V5Si3(101)/Cu3Al(100)
functional: r²SCAN+rVV10
separation work: 3.37 J m-2
closest atomic contact across the interface: 2.35 Å
contact potential difference (CPD): -0.651 eV

TbTe(100)/Ti2GaN(0001), coincidence cell 2
functional: r²SCAN+rVV10
separation work: 2.23 J m-2
closest atomic contact across the interface: 2.69 Å
contact potential difference (CPD): -1.50 eV

SrNbO3(101)/Au(100), coincidence cell 2
functional: r²SCAN+rVV10
separation work: 1.82 J m-2
closest atomic contact across the interface: 3.22 Å
contact potential difference (CPD): -3.42 eV

Fm-3m LiCl(100) on P63mc AlN(10-10)
functional: r²SCAN+rVV10
separation work: 1.01 J m-2
closest atomic contact across the interface: 1.93 Å
interfacial dipole energy: -0.816 eV

V2AlC(10-10)/AlWO4(20-1)
functional: r²SCAN+rVV10
remark: this method failed a lab check: work of separation
separation work: 1.59 J m-2

P-4m2 HgCdTe2(001) [zincblende (100)] on P21/c Ag2SiS3(001)
functional: r²SCAN+rVV10
separation work: 0.554 J m-2
closest atomic contact across the interface: 2.81 Å
interfacial dipole energy: -0.193 eV

Zr3Al3C5(0001)/Zn2V2O7(110)
functional: r²SCAN+rVV10
remark: this method failed a lab check: work of separation
separation work: 2.67 J m-2

Cu2ZnGeS4(110)/InP(110)
functional: r²SCAN+rVV10
separation work: 0.964 J m-2
closest atomic contact across the interface: 2.17 Å
interfacial dipole energy: -0.0609 eV

ZnO(10-10)/BeSiN2(010)
functional: r²SCAN+rVV10
separation work: 2.41 J m-2
closest atomic contact across the interface: 1.71 Å
interfacial dipole energy: -0.830 eV

Ag(001) on top of HfO2(110) (polar orthorhombic hafnia type)
functional: r²SCAN+rVV10
remark: this method failed a lab check: a work of adhesion's change between two substrates
ideal work of separation (W_sep): 1.05 J m-2
work of adhesion (capped at twice the metal surface energy): 1.05 J m-2
equilibrium contact angle: 101 °

WB(001)/TaB2(10-12)
functional: r²SCAN+rVV10
separation work: 4.10 J m-2
closest atomic contact across the interface: 1.86 Å
contact potential difference (CPD): 0.560 eV

Nb(110)/CuSbS2(001)
functional: r²SCAN+rVV10
remark: this method failed a lab check: work of separation
separation work: 3.19 J m-2

LaNi2(100)/hexagonal CdSe(11-20)
functional: r²SCAN+rVV10
remark: this method failed a lab check: work of separation
separation work: 2.06 J m-2

ZrN(100)/BaMoO3(100)
functional: r²SCAN+rVV10
separation work: 2.16 J m-2
closest atomic contact across the interface: 2.14 Å
contact potential difference (CPD): -1.16 eV

Mg2Ge(111)/Si(110), coincidence cell 3
functional: r²SCAN+rVV10
separation work: 1.06 J m-2
closest atomic contact across the interface: 2.56 Å
interfacial dipole energy: -2.14 eV

ZnP2(001)/Ar(100)
functional: r²SCAN+rVV10
separation work: 0.143 J m-2
closest atomic contact across the interface: 3.79 Å
interfacial dipole energy: 0.172 eV

I-42d AgAlTe2(110) on P42/mnm TiO2(100)
functional: r²SCAN+rVV10
separation work: 0.668 J m-2
closest atomic contact across the interface: 1.79 Å
interfacial dipole energy: -0.0511 eV

IrGe(001)/MgO(100)
functional: r²SCAN+rVV10
remark: this method failed a lab check: work of separation
separation work: 0.903 J m-2

Ia-3 Dy2O3(110) on R-3m RbErO2(10-14)
functional: r²SCAN+rVV10
separation work: 1.41 J m-2
closest atomic contact across the interface: 2.25 Å
interfacial dipole energy: 0.871 eV

Ag(001) on top of anti-rutile-type Ti2N(110)
functional: r²SCAN+rVV10
ideal work of separation (W_sep): 2.54 J m-2
work of adhesion (capped at twice the metal surface energy): 2.54 J m-2
equilibrium contact angle: 16.6 °
interface spacing: 1.70 Å

Cu3Al(001)/TiSi2(010) [Fddd]
functional: r²SCAN+rVV10
separation work: 3.32 J m-2
closest atomic contact across the interface: 2.26 Å
contact potential difference (CPD): 0.0741 eV

R3m InSe(0001) on R-3 La4Ti3O12(01-12)
functional: r²SCAN+rVV10
separation work: 0.342 J m-2
closest atomic contact across the interface: 3.19 Å
interfacial dipole energy: 0.353 eV

P63/mmc Ti2AlN(0001) on P-3m1 CaCd2P2(0001)
functional: r²SCAN+rVV10
remark: this method failed a lab check: work of separation
separation work: 2.59 J m-2

Fm-3m HfO2(110) on P21/c SrBiO3(10-1)
functional: r²SCAN+rVV10
separation work: 2.16 J m-2
closest atomic contact across the interface: 2.04 Å
interfacial dipole energy: 0.338 eV